First-principles data

Q: What does r²SCAN+rVV10 with independent particles and r²SCAN+rVV10's gap give for Na4SrSb2 (R-3m)?
A: The electronic permittivity by independent particles is 8.20 and the spread of the onset of absorption between polarisations is 0.14 eV.

Task: estimate the r²SCAN+rVV10 with independent particles and HSE06's gap result for Cs2P3 (Fmmm).
Answer: electronic permittivity by independent particles 5.93, spread of the onset of absorption between polarisations 0.25 eV and absorption coefficient at 589 nm 18.52 per μm

Task: estimate the r²SCAN with independent particles and HSE06's gap result for Li₃SrAlTe₄ (P4̄3m).
Answer: electronic permittivity by independent particles 4.78, Abbe number 11.5, spread of the onset of absorption between polarisations 0.00 eV, limiting solar efficiency of a film 500 nm thick 2.7 % and absorption coefficient at 589 nm 0.00 per μm

Q: What does r²SCAN+rVV10 with independent particles and r²SCAN+rVV10's gap give for CsYZnTe₃ (Cmcm) (gap: own, wavelength: 2000, thickness: 500)?
A: The electronic permittivity by independent particles is 6.79.

Task: estimate the r²SCAN+rVV10 with independent particles and HSE06's gap result for NaCuHfS₃ (Cmcm).
Answer: electronic permittivity by independent particles 7.20, spread of the onset of absorption between polarisations 1.01 eV, limiting solar efficiency of a film 500 nm thick 26.6 % and absorption coefficient at 589 nm 2.52 per μm

Measurements on ZnTe (F-43m) find an electronic permittivity of 7.4.
Task: estimate the r²SCAN+rVV10 with independent particles and r²SCAN+rVV10's gap result for ZnTe (P4₂/mnm).
Answer: electronic permittivity by independent particles 7.67 and spread of the onset of absorption between polarisations 0.07 eV

Task: estimate the r²SCAN with independent particles and HSE06's gap result for Cs₃AsO₄ (I4̄2m) (gap: HSE06, wavelength: 589, thickness: 500).
Answer: electronic permittivity by independent particles 2.76

Task: estimate the r²SCAN+rVV10 with independent particles and HSE06's gap result for ZnP₅S₃ (P1̄).
Answer: electronic permittivity by independent particles 7.58, spread of the onset of absorption between polarisations 1.26 eV, limiting solar efficiency of a film 500 nm thick 27.7 % and absorption coefficient at 589 nm 6.96 per μm

Q: What does r²SCAN+rVV10 with independent particles and HSE06's gap give for AlWO₄ (C2/m)?
A: The electronic permittivity by independent particles is 5.37, the limiting solar efficiency of a film 500 nm thick is 9.6 % and the absorption coefficient at 589 nm is 0.00 per μm.

Q: What does r²SCAN+rVV10 with independent particles and HSE06's gap give for BaPdS₂ (Cmcm)?
A: The electronic permittivity by independent particles is 6.86, the spread of the onset of absorption between polarisations is 0.24 eV, the limiting solar efficiency of a film 500 nm thick is 17.7 % and the absorption coefficient at 589 nm is 2.07 per μm.

Task: estimate the r²SCAN+rVV10 with independent particles and HSE06's gap result for Lu₆PtCl₁₀ (P1̄).
Answer: electronic permittivity by independent particles 5.82, spread of the onset of absorption between polarisations 0.15 eV, limiting solar efficiency of a film 30 nm thick 14.0 % and absorption coefficient at 589 nm 22.08 per μm

Q: What does r²SCAN+rVV10 with independent particles and HSE06's gap give for WO(P₂O₇) (C2/m)?
A: The electronic permittivity by independent particles is 3.48, the Abbe number is 27.1 and the absorption coefficient at 589 nm is 0.00 per μm.

Task: estimate the r²SCAN with independent particles and HSE06's gap result for RbYCdSe₃ (Cmcm).
Answer: electronic permittivity by independent particles 5.25, Abbe number 11.0, spread of the onset of absorption between polarisations 0.07 eV, limiting solar efficiency of a film 500 nm thick 3.6 % and absorption coefficient at 589 nm 0.00 per μm

Task: estimate the r²SCAN with independent particles and G0W0's gap result for SbPO4 (P21/m).
Answer: electronic permittivity by independent particles 3.10

Task: estimate the r²SCAN+rVV10 with independent particles and r²SCAN+rVV10's gap result for KAuHg₂H₂ (Immm).
Answer: electronic permittivity by independent particles 9.42 and spread of the onset of absorption between polarisations 0.32 eV

Q: What does r²SCAN with independent particles and HSE06's gap give for SrHgTi₂O₆ (R3)?
A: The electronic permittivity by independent particles is 5.71, the Abbe number is 14.8, the spread of the onset of absorption between polarisations is 0.07 eV, the limiting solar efficiency of a film 500 nm thick is 2.0 % and the absorption coefficient at 589 nm is 0.00 per μm.